When ZrCe<sub>2</sub>Rb<sub>3</sub>S<sub>6</sub> in C2/m is calculated with HSE06 hybrid DFT, the computed band gap is 0.40 eV.
We ran r2SCAN meta-GGA on Ga<sub>5</sub>Co<sub>2</sub>Ba in Immm and found that its computed band gap is 0.00 eV.